Simulation summary

At the r²SCAN level, chlorine trapped by the vanadium vacancy in VN in P$\bar{6}$m2, no. 187 (remark: not checked against measurements; the lowest interstitial has a host atom off its site, which may take a high barrier to reach; in the undisturbed crystal it would dissolve less, bind to vacancies much more strongly and perhaps move faster; the small cell strains the interstitial, raising its energy) shows a log10 of the vacancy concentration per host atom required to trap 50% of the Cl at 100 °C of -49.0, a log10 of the vacancy concentration per host atom required to trap 50% of the Cl at 400 °C of -27.5 and a log10 of the vacancy concentration per host atom required to trap 50% of the Cl at 800 °C of -17.5.
According to r²SCAN, monoclinic P21/c HfO$_{2}$ co-doped with Sr (3.12%) and Ta (6.25%) on the cation sublattice (stress-free, one quasi-random Hf29Ta2SrO64 cell) (remark: not checked against measurements) has a smallest of the three pseudocubic lattice parameters of 5.122 angstrom, a second-longest pseudocubic lattice parameter of 5.192 angstrom and a largest pseudocubic lattice parameter of 5.298 angstrom.
According to ωB97M-V/C-PCM//B3LYP-D4 with no outer waters and a literature proton hydration energy, the dissociation of [As(HPO$_{4}$)(OH)$_{4}$]⁻ in water into [AsO$_{2}$(HPO$_{4}$)(OH)]²⁻, H$_{2}$O and H⁺ (ligand, in any protonation state: phosphate) (remark: the same calculation in ωB97M-V/SMD missed its lab check) has a pK_a at 25 °C of 3.0.
According to TASK, an O dangling bond on an O with a single Si neighbor near the interface of amorphous SiO$_{2}$ on single-layer MoS$_{2}$ (3.4 Å into the amorphous SiO2 from interface 2) (remark: one site in one model; the same calculation in HSE06 missed its lab check) has a (0/-1) charge transition level above the VBM of monolayer MoS$_{2}$ of 0.23 eV.
According to rev-vdW-DF2 on r2SCAN+rVV10 geometries, lone strontium atom on a free-standing one-layer 1H-MoS$_{2}$ membrane with a small pore of two neighbouring missing S columns (remark: not checked against measurements; assumes that the spin changes freely) has a penetration barrier through the sheet from the landing site of 4.80 eV.
At the r²SCAN level, an In atom (bonded to 6 O; 2.67 Å from the defect) at interstitial H (charge +1; as a hydroxyl; nearest metals Ga at 2.3 Å, Ga at 2.6 Å, In at 2.7 Å, Zn at 3.0 Å and Ga at 3.2 Å) in amorphous mixed oxide of indium, gallium and zinc in the atomic proportions 1:4:1 (remark: such values missed their lab check, which had only other elements; a learned potential made the glass) shows a ¹¹⁵In C_Q of 157 MHz and an EFG asymmetry parameter η of 0.74.
According to PBE0-D3(BJ)/SMD//B3LYP-D4 with no outer waters and a literature proton hydration energy, the aqueous deprotonation with ligand loss [Y(C$_{6}$H$_{4}$O$_{2}$)(H$_{2}$O)$_{7}$]⁺ → [Y(C$_{6}$H$_{4}$O$_{2}$)(OH)(H$_{2}$O)$_{5}$] + H$_{2}$O + H⁺ (ligand, in any protonation state: catecholate) (remark: the same calculation in ωB97M-V/SMD missed its lab check; the method's mean absolute error on like measurements is 4.1 log units) has a pK_a at 25 °C of 8.9.
At the r²SCAN level, Zn-doped cubic BN (F-43m) with 1.56% of the B sites substituted (1.3×10²¹ cm⁻³) (periodic array of neutral dopants, at the undoped r2SCAN lattice, no spin-orbit coupling) (remark: not checked against measurements) shows a computed host E$_{g}$ without dopants of 4.991 eV.
According to PBEsol, Mn at the Σ3(110) twist GB in bcc Mo (substituting for Mo, 2.37 solute atoms per nm²) (remark: the functionals differ on the solute's moment) has a Mn dopant magnetic moment of 2.34 μ_B.
According to r²SCAN, Zr at the fcc Cu Σ19(331)[1$\bar{1}$0] symmetric tilt grain boundary (most stable site, one solute atom per 1.11 nm²) has a distance between the zirconium solute and its closest copper neighbor of 2.48 angstrom, an atoms-in-molecules (AIM) charge of the Zr solute atom of 1.60 e and a zirconium solute atomic volume from Voronoi analysis of 14.8 Å^3.
According to HSE06, an iron interstitial defect in GaAs (charge +1, spin 3/2, about C3v symmetry, nucleus: Fe with 4 Ga at 2.56 to 2.62 Å and 6 As at 2.78 to 2.89 Å, part of the defect and with the most spin) has a spin-up minus spin-down electron count in the atom's Voronoi cell of 2.900 electrons, a s-projected spin magnetization within the atom's PAW sphere of 0.017 electrons, a N$_{p}$↑ − N$_{p}$↓ in the atom's PAW sphere of 0.014 electrons and a N$_{d}$↑ − N$_{d}$↓ in the atom's PAW sphere of 2.796 electrons.
According to PBEsol, layered hexagonal phase of GaN containing magnesium at 16.7% and hafnium at 16.7% of the cation sites, constrained to stay flat (clamped to the wurtzite phase's (0001) plane at -2% biaxial strain, one quasi-random Ga32Mg8Hf8N48 cell) (remark: not checked against measurements) has a unit-cell parameter a of 3.217 angstrom and a c-axis lattice parameter of 5.115 angstrom.